First-principles data

## ion-pair dissociation of gaseous Os(OH) into Os⁺ and OH⁻ by electron impact
ωB97M-V//ωB97X-D3(BJ) results
remark: not checked against measurements; includes a large, rough spin-orbit shift
0 K thermochemical threshold energy: 10.40 eV

## purple plague [Fm-3m], O bound to the Al vacancy
RPBE on rescaled r2SCAN geometries results
remark: not checked against measurements
base-10 logarithm of the number of vacancies per host atom needed to bind half of the oxygen atoms at 100 °C: -12.2
base-10 logarithm of the number of vacancies per host atom needed to bind half of the oxygen atoms at 400 °C: -6.8
base-10 logarithm of the number of vacancies per host atom needed to bind half of the oxygen atoms at 800 °C: -4.3

## monoclinic (P21/c) Hf0.5Zr0.5O2 with Ti on 12.5% of the cation sites, clamped to the polar phase's (001) plane at 0% biaxial strain, in its own lowest orientation, one quasi-random Hf14Zr14Ti4O64 cell
r2SCAN+rVV10 results
remark: not checked against measurements
tr(ε^S)/3 (static, relative): 21.3
static relative permittivity perpendicular to the film plane, strain held fixed, long axis along the normal and twofold axis lying in the plane: 16.9
average high-frequency dielectric constant ε∞: 5.01
lowest eigenvalue of the clamped static dielectric tensor: 16.3
intermediate principal static dielectric constant (strain-clamped): 23.3
maximum principal value of the clamped static dielectric tensor (constant strain): 24.2

## clean amorphous InGaZnO4, C atom (in CHO2; bonded to H and 2 O) of reacted HCOOH (split into CHO2 (on In and Zn) and H (on O)), surface coverage 0.86 nm⁻²
PBEsol ΔSCF on r2SCAN+rVV10 geometries results
remark: its lab check passed, but had no case like this; one small patch, and a learned potential made the glass; other products may be lower; less sure, as electrons probably drifted into a level that the hole pulls down
C 1s core ionization energy (relative to the vacuum level of the surface with no adsorbate, calibrated using one experimental peak): 294.44 eV

## amorphous phase of Al2SiO5, reaction Al-O + H2O → Al-OH + H-O of one molecule with one Al-O bond, at the barrier top, for one 1.92 Å bond chosen for a low TS, joining the attacked Al (5 O neighbours) and the leaving O (3 Al neighbours, at 124° and 127° to the bond)
r2SCAN+rVV10 results
remark: a learned potential made the glass; a higher saddle may lie on the way
Al–O distance for the scissile bond (attacked to departing atom): 2.78 Å
distance from the molecule-derived O to the attacked Al site: 1.81 Å
d(O_molecule–H_transferred): 1.24 Å
O(leaving)–H(transferred) distance: 1.18 Å

## Co-doped polar orthorhombic Hf0.5Zr0.5O2 (Pca2₁) with Co on 9.38% of cation sites and charge-compensating vacancies on 4.69% of O sites, zero pressure, one Zr15Hf14Co3O61 SQS
hybrid DFT (HSE06) results
remark: not checked against measurements
average high-frequency dielectric constant ε∞: 4.47

## the aqueous equilibrium [Fe(CH3N5)(OH)(H2O)4]²⁺ + CH2N5⁻ ⇌ [Fe(CH3N5)2(OH)2(H2O)2]⁺ + H2O, ligand, in any protonation state: 5-aminotetrazolate
r2SCAN-D4/SMD//B3LYP-D4 with no outer waters results
remark: the same calculation in ωB97M-V/SMD missed its lab check; the method's mean absolute error on like measurements is 8.8 log units
log₁₀ K_bind (25 °C): 10.2

## the gas-phase ion-pair formation e⁻ + C3H6 → allyl⁺ + H⁻ + e⁻, parent molecule: propene, allyl: allyl radical
B2GP-PLYP-D3(BJ)//ωB97X-D3(BJ) results
remark: not checked against measurements
0 K thermochemical threshold energy: 11.11 eV

## GaF2(NH2) → GaF2 + NH2 (gas phase)
PBE0-D3(BJ)//ωB97X-D3(BJ) results
remark: not checked against measurements
BDE at 0 K: 3.58 eV

## β-molybdenum digermanide, geometry optimized at the r²SCAN level
DFT (r2SCAN) results
average carrier speed at the Fermi level: 5.45 ×10⁵ m/s

## otherwise H-covered (000-1) surface of 4H-SiC, reaction CH3* → CH3(g) (desorption of a radical) at a surface C atom, H* on an C next to the site, 0.98 nm² cell
ωB97M-V//r2SCAN+rVV10 results
remark: not checked against measurements
E_des: 4.07 eV

## surface reaction HN(CH3)2_ads → CH3NHCH2_ads + H_ads on single-crystal Cu(111)
RPBE//rev-vdW-DF2 results
barrier height from the adsorbed reactant to the transition state: 1.27 eV
TS energy vs. gas-phase reactant: 1.21 eV